First-principles data

hexagonal-diamond germanium in P6<sub>3</sub>/mmc, uniaxial strain ε = +1% along [11-20] / GFN1-xTB (tight binding) / strain-induced change in total energy 0.640 meV/atom / axial stress under uniaxial loading (tensile positive) 0.857 GPa
Hf2AlC3 in P-3m1 / SevenNet-l3i5 (machine-learned potential) / C<sub>44</sub> 92.20 GPa
In<sub>4</sub>AlP<sub>2</sub>Sb<sub>3</sub> in R3m, under biaxial strain of +2.25% in the (0001) plane, other dimensions fixed / DFT-PBEsol / strain-induced change in total energy 10.55 meV/atom / ⟨σ<sub>∥</sub>⟩ (tension positive) 2.423 GPa
Pb<sub>2</sub>ZnO<sub>3</sub> in C2/m / DFT-r2SCAN / ⟨d⟩ from the Pb site to its 4 NNs 2.334 angstrom
CuCoNi2 in P-6m2 / PET-OMat-S (machine-learned potential) / ΔE<sub>f</sub> 0.02 eV/atom
WMoO<sub>6</sub> in P4/mmm / optB88-vdW (remark: doubtful) / D(E) averaged from about 0.2 eV below to about 0.2 eV above E<sub>F</sub> 0.115 states/eV per atom
CuAu-ordered InGaSb<sub>2</sub> / MS2 (remark: doubtful: it includes the strain energy of another functional's geometry) / ΔE<sub>f</sub> -0.10 eV/atom
HfSnO<sub>4</sub> in P-4m2 / DFT-PBE (remark: doubtful: it includes the strain energy of another functional's geometry) / ΔE<sub>f</sub> -2.43 eV/atom
CsPbBr<sub>3</sub> (cesium lead bromide) in Amm2 / DFT-PBEsol / unit-cell parameter a 5.953 angstrom / b 11.48 angstrom / cell parameter along the c axis 11.48 angstrom / D<sub>calc</sub> 4.910 g/cm^3 / average nearest-neighbor distance ⟨d<sub>NN</sub>⟩ 3.104 angstrom / shortest Br–neighbor distance in the first coordination shell 2.963 angstrom [experimental value: CsPbBr3 (orthorhombic, Pnma): density = 4.87 g/cm³ (300 K)]
InGaSeTe in Cm, under biaxial strain of -1.5% in the (100) plane, other dimensions fixed / MACE-MPA-0 (machine-learned potential) / strain-induced change in total energy 4.137 meV/atom / ⟨σ<sub>∥</sub>⟩ (tension positive) -1.762 GPa
HfSiO4 in F-43m, on the lattice of TiSiO4 / DFT-r2SCAN / calculated min. direct gap 5.468 eV
Cd<sub>3</sub>F<sub>2</sub>Br<sub>2</sub>Cl<sub>2</sub> in Fmmm, uniaxial ε_[010] = +2%, ε<sub>⊥</sub> = 0 / DFT-PBEsol / direction-averaged optical dielectric constant 3.128